Computed values

Co4Ir3 (Immm) was studied in PBEsol, where its density of electronic states g(E) within roughly 0.2 eV on either side of the Fermi level equals 1.302 states/eV per atom, its spin polarization around the Fermi energy equals -7.79 % and its largest local magnetic moment (spin contribution) equals 1.108 Bohr magnetons. Within r²SCAN, Fe3RhTa4 (P4/mmm) (+2.25% shear strain between [100] and [001]) is found to have a density of electronic states g(E) within roughly 0.2 eV on either side of the Fermi level of 0.788 states/eV per atom, a spin polarization around the Fermi energy of 37.96 %, a largest local magnetic moment (spin contribution) of 1.920 Bohr magnetons, a total energy per atom referenced to zero strain of 1.723 meV per atom and a shear stress τ of 1.576 GPa. Co7V3 (C2/m) (-0.5% biaxial strain in the (100) plane) was studied in r²SCAN, where its density of electronic states g(E) within roughly 0.2 eV on either side of the Fermi level equals 0.864 states/eV per atom, its total energy per atom referenced to zero strain equals 0.844 meV per atom and its mean biaxial stress (tension positive) equals -2.525 GPa. Within vdW-DF-cx, CoCdF5 (Immm) is found to have a density of electronic states g(E) within roughly 0.2 eV on either side of the Fermi level of 0.751 states/eV per atom, a spin polarization around the Fermi energy of -74.34 % and a largest local magnetic moment (spin contribution) of 2.768 Bohr magnetons. Ni2PtCo3 (P2/m) (+2.25% uniaxial strain along [010], other dimensions held) was studied in PBEsol, where its density of electronic states g(E) within roughly 0.2 eV on either side of the Fermi level equals 1.195 states/eV per atom, its spin polarization around the Fermi energy equals -70.79 %, its largest local magnetic moment (spin contribution) equals 1.786 Bohr magnetons, its total energy per atom referenced to zero strain equals 7.722 meV per atom and its σ_uniaxial (tensile > 0) equals 9.167 GPa. Si5CSn4 (R3m) (at 3 GPa) was studied in HSE06, where its density of electronic states g(E) within roughly 0.2 eV on either side of the Fermi level equals 0.028 states/eV per atom. Within r²SCAN, NiCoRu3Si5 (P4mm) (at 8 GPa) is found to have a density of electronic states g(E) within roughly 0.2 eV on either side of the Fermi level of 0.269 states/eV per atom. Within r2SCAN+SOC, Sc2Cu2Al2InSn (Cmmm) (+1.5% biaxial strain in the (100) plane) is found to have a density of electronic states g(E) within roughly 0.2 eV on either side of the Fermi level of 0.420 states/eV per atom. Within rev-vdW-DF2, Pt3SSe3Te2 (Cm) (+1% biaxial strain in the (001) plane) is found to have a density of electronic states g(E) within roughly 0.2 eV on either side of the Fermi level of 0.311 states/eV per atom, a total energy per atom referenced to zero strain of 2.198 meV per atom and a mean biaxial stress (tension positive) of 1.516 GPa. TiPt3Al5 (Imm2) was studied in WC, where its density of electronic states g(E) within roughly 0.2 eV on either side of the Fermi level equals 0.590 states/eV per atom. Au3Cd (I4/mmm) (+2% uniaxial strain along [110], other dimensions held) was studied in BEEF-vdW, where its density of electronic states g(E) within roughly 0.2 eV on either side of the Fermi level equals 0.299 states/eV per atom, its mean carrier speed at the Fermi energy equals 13.42 10⁵ m/s, its total energy per atom referenced to zero strain equals 2.627 meV per atom and its σ_uniaxial (tensile > 0) equals 2.256 GPa. Within MS-B86bl, Al2Pd (Fm-3m) (at 8 GPa) is found to have a density of electronic states g(E) within roughly 0.2 eV on either side of the Fermi level of 0.365 states/eV per atom and a mean carrier speed at the Fermi energy of 10.95 10⁵ m/s. Within TPSS, AgRu4Ir (P3m1) (on the lattice of IrCo4Ag) is found to have a density of electronic states g(E) within roughly 0.2 eV on either side of the Fermi level of 0.762 states/eV per atom. Within vdW-DF-C09, Ca4Pd2Au (R-3m) is found to have a density of electronic states g(E) within roughly 0.2 eV on either side of the Fermi level of 0.439 states/eV per atom. Within PBEsol, TaNbW2 (Fm-3m) is found to have a density of electronic states g(E) within roughly 0.2 eV on either side of the Fermi level of 0.652 states/eV per atom, a mean carrier speed at the Fermi energy of 7.367 10⁵ m/s, a G_Hill of 83.77 GPa, an isotropic Young's modulus in the Voigt–Reuss–Hill (VRH) scheme of 226.8 GPa, a second-order elastic constant C11 of 401.6 GPa and a second-order elastic constant C12 of 187.4 GPa. Within r²SCAN, EuPdRuGe2 (I-4m2) (remark: doubtful: the average over energy may be far from the value at the Fermi level itself, and can even change the other way) is found to have a density of electronic states g(E) within roughly 0.2 eV on either side of the Fermi level of 0.733 states/eV per atom and a spin polarization around the Fermi energy of 54.70 %.